Computed values

crystal & symmetry & case & theory & remark & result \\
\hline
Nb4O5 & P42/nmc & N substituting for O (site 1 of 2), 2.5% N & r²SCAN-L & - & electronic density of states near the Fermi level (within about 0.4 eV) 0.330 states/eV per atom \\
monoclinic Zn₂CdHgTe₃Se & Cm & - & DFT-HSE06 & - & mass density 6.168 g/cm3; avg. NN distance rNN 2.616 Å; lattice parameter a 8.823 Å; cell length b 8.787 Å; c-axis lattice parameter 7.678 Å; conventional unit cell angle β 125.0 ° \\
Fe2Nb2O7 & C2/m & (010) surface, 4.0 Å film & DFT-HSE06 & - & maximum spin magnetic moment on a single atom 3.581 Bohr magnetons \\
FeC6Sn2N6 & P-3 & sheet, 2 layers & rev-vdW-DF2+U & - & calculated electronic band gap 3.90 eV \\
tetragonal intermetallic CoCu₃Al₄ & P4/mmm & - & DFT-PBEsol & - & magnetic moment per atom 0.04 μB/atom \\
CrFe4Ir4 & I4/mmm & - & MACE-MPA-0 (machine-learned potential) & - & isotropic shear modulus μ (Hill approximation) 110.8 GPa; Young's modulus (Voigt–Reuss–Hill average) 281.0 GPa; single-crystal elastic constant C11 336.7 GPa; single-crystal elastic constant C12 104.4 GPa; single-crystal elastic constant C13 156.3 GPa; single-crystal elastic constant C33 316.1 GPa \\
monoclinic intermetallic Hf₂Co₄Ga₃ & C2/m & - & PET-OMat-S (machine-learned potential) & without LO-TO splitting & highest-frequency Γ mode without LO–TO splitting 259 cm⁻¹ \\
orthorhombic intermetallic Sr₅In₃ & Fmmm & Sn atom occupying an In lattice site (site 1 of 3), site fraction 1/12 & DFT-HSE06 & - & electronic density of states near the Fermi level (within about 0.4 eV) 0.751 states/eV per atom \\
α-silver gallate & R3̄m & Ti atom occupying an Ag lattice site, site fraction 1/7 & DFT-PBEsol & - & substitutional energy -0.78 eV \\
monoclinic intermetallic Fe₂Pt₂PdNi₃ & C2/m & - & SOGGA & - & magnetic moment per atom 1.18 μB/atom \\
Pt₂B (platinum boride) & - & (010)-oriented film, ca. 8 Å thick, outermost platinum exchanged for gold & TM & - & electronic density of states near the Fermi level (within about 0.2 eV) 0.331 states/eV per atom \\
Ca2SnSe4 & Pbam & Sb substituting for Se (next to 4 Ca and 1 Sn), 1 in 16 & DFT (LDA) & doubtful: it includes the strain energy of another functional's geometry & substitutional energy 2.86 eV \\
monoclinic In₄GaAlSb₆ (indium gallium aluminum antimonide) & C2 & Sn atom occupying an In lattice site (site 1 of 4), 8.33% Sn doping & rev-vdW-DF2 & - & electronic density of states near the Fermi level (within about 0.4 eV) 0.411 states/eV per atom \\
Ti2IrPdCu2Al2 & P-4m2 & Fe substituting for Pd, 1 in 4 & DFT-HSE06 & doubtful: it includes the strain energy of another functional's geometry & substitutional energy 2.54 eV \\
La3Zn8In3 & C2/m & neutral O interstitial, 28-atom cell, from the pure elements & DFT-r2SCAN & - & defect formation enthalpy ΔHf -3.06 eV \\
rhombohedral MgNi₄P₂ (magnesium nickel phosphide) & R3̄m & (112̄0)-oriented surface, 5.6 Å thick & DFT-PBEsol & - & surface formation energy 1.57 J m⁻² \\